crystal & symmetry & case & functional & remark & result \\
\hline
Cu$_{3}$S$_{2}$ (copper sulfide) & R32, No. 155 & constrained to the Pd$_{3}$S$_{2}$ lattice & HSE06 & doubtful: the average over energy may be far from the value at the Fermi level itself, and can even change the other way & density of electronic states g(E) within roughly 0.2 eV on either side of the Fermi level 0.816 states/eV per atom \\
ScO$_{2}$ (scandium oxide) & P$\bar{1}$, No. 2 & [001] axis strained uniaxially by +2% & WC & - & density of electronic states g(E) within roughly 0.2 eV on either side of the Fermi level 0.315 states/eV per atom \\
ZrAuGe$_{2}$ (zirconium gold germanide) & P4/nmm, No. 129 & - & r2SCAN & - & density of electronic states g(E) within roughly 0.2 eV on either side of the Fermi level 0.412 states/eV per atom \\
Mo2Ru & Cmme & on the lattice of Mo2Ag & GAM & - & density of electronic states g(E) within roughly 0.2 eV on either side of the Fermi level 1.341 states/eV per atom \\
Pb$_{4}$CGe$_{3}$ & P$\bar{4}$m2, No. 115 & +3% equibiaxial strain in (001) & r2SCAN & - & density of electronic states g(E) within roughly 0.2 eV on either side of the Fermi level 0.243 states/eV per atom; E(ε) − E(0) 9.882 meV atom⁻¹; average in-plane stress (σ$_{xx}$ + σ$_{yy}$)/2 (tensile > 0) 1.809 GPa \\
CaPt3B & P-6m2 & - & r2SCAN+SOC & - & density of electronic states g(E) within roughly 0.2 eV on either side of the Fermi level 0.157 states/eV per atom \\
La-Hf-Ga compound LaHf$_{2}$Ga$_{2}$ & I4/mmm, No. 139 & - & HSEsol & - & density of electronic states g(E) within roughly 0.2 eV on either side of the Fermi level 0.814 states/eV per atom \\
Ta-Pt-Pd compound Ta$_{2}$PtPd & Cmmm, No. 65 & +1.5% equibiaxial strain in (001), other strain components zero & r2SCAN & - & density of electronic states g(E) within roughly 0.2 eV on either side of the Fermi level 0.617 states/eV per atom; Fermi velocity averaged over the Fermi surface 5.561 10⁵ m/s; average in-plane stress (σ$_{xx}$ + σ$_{yy}$)/2 (tensile > 0) 8.191 GPa \\
Ti-Nb-Mn compound TiNb$_{2}$Mn$_{3}$ & P4/mmm, No. 123 & [100] axis strained uniaxially by +0.5% & r2SCAN & - & density of electronic states g(E) within roughly 0.2 eV on either side of the Fermi level 0.525 states/eV per atom; spin polarisation near the Fermi level -47.59 %; highest spin moment of any atom 0.537 Bohr magnetons; E(ε) − E(0) 0.354 meV atom⁻¹; applied uniaxial stress (σ > 0 for tension) 1.732 GPa \\
Co-Zn compound CoZn & Pm$\bar{3}$m, No. 221 & - & optPBE-vdW & - & density of electronic states g(E) within roughly 0.2 eV on either side of the Fermi level 1.513 states/eV per atom; Fermi velocity averaged over the Fermi surface 2.049 10⁵ m/s; spin polarisation near the Fermi level -80.44 %; Voigt–Reuss–Hill shear modulus 54.75 GPa; polycrystalline Young's modulus (Hill) 146.7 GPa; elastic stiffness c11 173.2 GPa \\
SrYSi$_{4}$ (strontium yttrium silicide) & I$\bar{4}$m2, No. 119 & constrained to the SrYAl$_{4}$ lattice & HSE06 & - & density of electronic states g(E) within roughly 0.2 eV on either side of the Fermi level 0.341 states/eV per atom \\
PdPtSi$_{2}$ (palladium platinum silicide) & Pmn2$_{1}$, No. 31 & constrained to the CoPtSi$_{2}$ lattice & v2-sregTM & - & density of electronic states g(E) within roughly 0.2 eV on either side of the Fermi level 0.253 states/eV per atom \\
Zr-Ti-Zn compound ZrTi$_{3}$Zn$_{4}$ & P4mm, No. 99 & - & TM & - & density of electronic states g(E) within roughly 0.2 eV on either side of the Fermi level 0.808 states/eV per atom \\
Ir-Co-Al compound IrCoAl$_{2}$ & Fm$\bar{3}$m, No. 225 & - & MS1 & - & density of electronic states g(E) within roughly 0.2 eV on either side of the Fermi level 0.424 states/eV per atom; Fermi velocity averaged over the Fermi surface 3.029 10⁵ m/s \\
Cr-Pt compound Cr$_{2}$Pt & Fd$\bar{3}$m, No. 227 & - & LDA & - & density of electronic states g(E) within roughly 0.2 eV on either side of the Fermi level 1.073 states/eV per atom; Voigt–Reuss–Hill shear modulus 92.55 GPa; polycrystalline Young's modulus (Hill) 252.0 GPa; elastic stiffness c11 451.1 GPa; elastic stiffness c12 229.9 GPa; elastic stiffness c44 82.15 GPa \\
Sc4In2AsTe & Cmmm & - & r2SCAN & - & density of electronic states g(E) within roughly 0.2 eV on either side of the Fermi level 0.716 states/eV per atom; Voigt–Reuss–Hill shear modulus 16.93 GPa; polycrystalline Young's modulus (Hill) 46.68 GPa; polycrystalline Poisson's ratio ν (Hill average) 0.378; polycrystalline longitudinal sound velocity 4.068 km/s; polycrystalline transverse sound velocity 1.800 km/s \\
Cu-Au-Sn compound CuAuSn & F$\bar{4}$3m, No. 216 & - & r2SCAN+D3(BJ) & - & density of electronic states g(E) within roughly 0.2 eV on either side of the Fermi level 0.325 states/eV per atom; Fermi velocity averaged over the Fermi surface 12.71 10⁵ m/s \\
Ba2Mg3Al & R-3m & - & r2SCAN & - & density of electronic states g(E) within roughly 0.2 eV on either side of the Fermi level 0.816 states/eV per atom; free-carrier plasma energy averaged over all directions 3.337 eV; in-plane Drude plasma frequency 3.140 eV; unscreened plasma frequency along c 3.700 eV; direction-averaged ρλ 18.85 10⁻¹⁶ Ω m²; (ρλ)_ab 21.48 10⁻¹⁶ Ω m² \\
V2Nb4C3 & P-3m1 & - & r2SCAN & doubtful & density of electronic states g(E) within roughly 0.2 eV on either side of the Fermi level 0.402 states/eV per atom \\
Ru$_{2}$Si (ruthenium silicide) & Fm$\bar{3}$m, No. 225 & pressure: 4 GPa & PBEsol & - & density of electronic states g(E) within roughly 0.2 eV on either side of the Fermi level 1.073 states/eV per atom; Fermi velocity averaged over the Fermi surface 5.098 10⁵ m/s \\
ZrNbAs & I4/mmm & +1.6% biaxial strain in the (001) plane, other dimensions held & HISS & - & density of electronic states g(E) within roughly 0.2 eV on either side of the Fermi level 0.454 states/eV per atom; E(ε) − E(0) 11.60 meV atom⁻¹; average in-plane stress (σ$_{xx}$ + σ$_{yy}$)/2 (tensile > 0) 6.047 GPa \\
RuPdSi$_{2}$ (ruthenium palladium silicide) & Fm$\bar{3}$m, No. 225 & - & HSE06 & - & density of electronic states g(E) within roughly 0.2 eV on either side of the Fermi level 0.677 states/eV per atom; Fermi velocity averaged over the Fermi surface 4.934 10⁵ m/s; elastic stiffness c11 164.8 GPa; elastic stiffness c12 250.9 GPa; elastic stiffness c44 44.48 GPa \\
Ir-Ga-Al compound Ir$_{3}$Ga$_{2}$Al & P4/mmm, No. 123 & +1.5% equibiaxial strain in (001) & r2SCAN & doubtful: the average over energy may be far from the value at the Fermi level itself, and can even change the other way & density of electronic states g(E) within roughly 0.2 eV on either side of the Fermi level 0.473 states/eV per atom \\
Ni$_{6}$Cu$_{2}$C (nickel copper carbide) & Fm$\bar{3}$m, No. 225 & - & HSEsol & - & density of electronic states g(E) within roughly 0.2 eV on either side of the Fermi level 0.313 states/eV per atom \\
LaCo$_{2}$B$_{2}$ (lanthanum cobalt boride) & Fddd, No. 70 & constrained to the YCo$_{2}$B$_{2}$ lattice & HSE06 & - & density of electronic states g(E) within roughly 0.2 eV on either side of the Fermi level 0.321 states/eV per atom \\
Zr$_{4}$GaSnC$_{2}$ (zirconium gallium tin carbide) & P$\bar{6}$m2, No. 187 & - & HSE03 & - & density of electronic states g(E) within roughly 0.2 eV on either side of the Fermi level 0.271 states/eV per atom \\
Zr-Sn compound Zr$_{3}$Sn & Cmcm, No. 63 & - & r2SCAN & - & density of electronic states g(E) within roughly 0.2 eV on either side of the Fermi level 0.710 states/eV per atom \\
A15 V$_{3}$Ge & - & [001] axis strained uniaxially by -0.5% & HSE12s & - & density of electronic states g(E) within roughly 0.2 eV on either side of the Fermi level 0.816 states/eV per atom; E(ε) − E(0) -1.395 meV atom⁻¹; applied uniaxial stress (σ > 0 for tension) 0.783 GPa \\
NbO & P-6m2 & - & PBEsol & - & density of electronic states g(E) within roughly 0.2 eV on either side of the Fermi level 0.522 states/eV per atom; Fermi velocity averaged over the Fermi surface 6.212 10⁵ m/s \\
Sr2PtRh3 & R-3m & - & HSE06 & - & density of electronic states g(E) within roughly 0.2 eV on either side of the Fermi level 0.524 states/eV per atom; Voigt–Reuss–Hill shear modulus 55.07 GPa; polycrystalline Young's modulus (Hill) 143.5 GPa; elastic stiffness c11 196.0 GPa; elastic stiffness c12 84.24 GPa; elastic stiffness c13 83.25 GPa \\
Zr$_{5}$C$_{2}$N$_{3}$ & P$\bar{6}$m2, No. 187 & - & optB86b-vdW & - & density of electronic states g(E) within roughly 0.2 eV on either side of the Fermi level 0.527 states/eV per atom \\
Ir-Co-Ni compound Ir$_{2}$CoNi & C2/m, No. 12 & +1.5% [100] uniaxial strain, lateral dimensions fixed & PBEsol & - & density of electronic states g(E) within roughly 0.2 eV on either side of the Fermi level 1.368 states/eV per atom; Fermi velocity averaged over the Fermi surface 3.254 10⁵ m/s; spin polarisation near the Fermi level -12.17 %; highest spin moment of any atom 1.584 Bohr magnetons; E(ε) − E(0) 4.341 meV atom⁻¹; applied uniaxial stress (σ > 0 for tension) 7.216 GPa \\